Computed values

Q: What does PW91 give for TiGe2O6 (C222)?
A: The formation energy is -1.94 eV per atom.

Q: What does vdW-DF-cx give for W5Mo2C7 (Cm) (remark: doubtful: it includes the strain energy of another functional's geometry)?
A: The formation energy is -0.25 eV per atom.

Task: estimate the DFT-PBE result for HfTaMoC3 (C2/m).
Answer: formation energy -0.54 eV per atom

Task: estimate the MACE-MPA-0 (machine-learned potential) result for In2GaSb3 (Imm2).
Answer: formation energy -0.13 eV per atom

Q: What does DFT-PBEsol give for Hf3Zr3Al6C10 (P-3m1)?
A: The formation energy is -0.61 eV per atom.

Task: estimate the DFT-PBE result for PtReS3Se (P3m1) (remark: doubtful: it includes the strain energy of another functional's geometry).
Answer: formation energy -0.05 eV per atom

Q: What does DFT-PBE give for Cd4N6ICl (C2)?
A: The formation energy is 0.49 eV per atom.

Task: estimate the MACE-MPA-0 (machine-learned potential) result for HfTi3O8 (Immm).
Answer: formation energy -3.30 eV per atom

Task: estimate the optB86b-vdW result for zirconium sulfocarbide MAX phase (P63/mmc) (remark: doubtful: it includes the strain energy of another functional's geometry).
Answer: formation energy -1.54 eV per atom

Q: What does DFT-r2SCAN give for iridium(IV) oxide (Pa-3)?
A: The formation energy is -0.86 eV per atom.
Experiment gives IrO2 (P42/mnm) a formation enthalpy of -58 kcal/mol (298 K).

Q: What does MS2 give for GaLu3O6 (R3) (remark: doubtful: it includes the strain energy of another functional's geometry)?
A: The formation energy is -3.08 eV per atom.

Task: estimate the DFT-PBE result for InGeSbTe4 (I-4m2).
Answer: formation energy -0.06 eV per atom

Q: What does DFT-PBE give for SnGeS2 (P4/mmm)?
A: The formation energy is -0.27 eV per atom.

Task: estimate the DFT-PBE result for KScPb2O6 (Amm2).
Answer: formation energy -1.43 eV per atom

Q: What does DFT-PBEsol give for Sn2GeSiO8 (C2/m)?
A: The formation energy is -1.95 eV per atom.

Q: What does DFT-r2SCAN give for MoZr2N3 (P-3m1) (remark: doubtful: it includes the strain energy of another functional's geometry)?
A: The formation energy is -1.36 eV per atom.

Task: estimate the revPBE result for BeCd2HgSe4 (Pm).
Answer: formation energy -0.53 eV per atom

Task: estimate the MACE-MPA-0 (machine-learned potential) result for As2GaN3 (P3m1).
Answer: formation energy 0.30 eV per atom

Task: estimate the DFT-r2SCAN result for NbMoS3Se (P3m1) (remark: doubtful: it includes the strain energy of another functional's geometry).
Answer: formation energy -1.03 eV per atom

Task: estimate the PET-OMAD-S (machine-learned potential) result for Ga2SeTe2 (C2/m) (remark: doubtful: it includes the strain energy of another functional's geometry).
Answer: formation energy -0.21 eV per atom

Task: estimate the PET-OMat-S (machine-learned potential) result for Sc5InN6 (C2/m).
Answer: formation energy -1.58 eV per atom

Task: estimate the revTPSS result for AgAu4Sn (P-6m2) (remark: doubtful: it includes the strain energy of another functional's geometry).
Answer: formation energy -0.06 eV per atom

Task: estimate the MACE-MPA-0 (machine-learned potential) result for MoSn3S8 (R-3m).
Answer: formation energy -0.40 eV per atom

Task: estimate the rev-vdW-DF2 result for V2Si3C3Sn2 (P3m1).
Answer: formation energy 0.47 eV per atom

Q: What does AM05 give for Sr2Pt5Zn5 (Amm2) (remark: doubtful: it includes the strain energy of another functional's geometry)?
A: The formation energy is -0.57 eV per atom.

Q: What does DFT-PBE give for MgCdSe2 (P3m1) (ordered, space group P3m1, 12% unlike pairs)?
A: The formation energy is -0.94 eV per atom.

Q: What does LAK give for Mo2Ru2CN3 (P3m1) (remark: doubtful: it includes the strain energy of another functional's geometry)?
A: The formation energy is 0.22 eV per atom.

Q: What does PBE+D3(BJ) give for HfSn3S7Se (Pm)?
A: The formation energy is -0.75 eV per atom.

Task: estimate the DFT-PBEsol result for Au3Ag3In2 (Pmm2).
Answer: formation energy -0.02 eV per atom

Q: What does DFT-r2SCAN give for Ga3As2Sb (C2221) (remark: doubtful: it includes the strain energy of another functional's geometry)?
A: The formation energy is -0.36 eV per atom.

Task: estimate the DFT-PBEsol result for Sn3C2Ge (Cmc21).
Answer: formation energy 0.70 eV per atom

Task: estimate the MACE-MPA-0 (machine-learned potential) result for BaSrTi2O6 (P4/mmm).
Answer: formation energy -3.26 eV per atom